DFT results

At the HSE06 hybrid DFT level, cubic BaRb₂SiO₄ [P2₁3, cubic] shows a calculated band-gap energy of 5.54 eV.